Calculated properties

## amorphous In-Ga-Zn oxide (In:Ga:Zn = 2:1:3), O atom (bonded to 1 Ga and 4 Zn; 3.01 Å from the defect) at an O vacancy (charge 0; the missing O was bonded to 1 In, 1 Ga and 2 Zn; nearest metals Zn at 1.6 Å, Zn at 1.6 Å, In at 2.0 Å, Ga at 2.3 Å and Zn at 3.3 Å)
r2SCAN meta-GGA results
remark: not checked against measurements; a learned potential made the glass; with the core hole its sign may differ
O 1s XPS binding energy shift (initial-state approximation) referenced to the mean of all O sites in the defect-free film: -0.01 eV
initial-state oxygen 1s core-electron binding energy minus that of the same atom without the defect: 0.13 eV